DFT results

When the intermediate in the aqueous cleavage of the Si-O bond of Si(OSiH3)2(CH3)-OSiH3 (a cluster model of a low-k organosilicate) by HF2⁻ with NH4⁺ (3 further explicit waters, etchant at 1 mol/L, its parts already together, associative path; at this point: adduct) is calculated with B3LYP-D4/C-PCM, the entering group–reaction centre–leaving group bond angle is 175 °.
When the intermediate of the TaO(OH)2-OTaO(OH)2 + HBr reaction (Ta2O5 cluster model, Ta–O cleavage, in water) (3 further explicit waters, etchant at 1 mol/L, its parts already together, a path on which the metal first binds the new group; at this point: with the bond whole and a new group other than water on the metal) is calculated with B3LYP-D4/C-PCM, the entering group–reaction centre–leaving group bond angle is 89 °.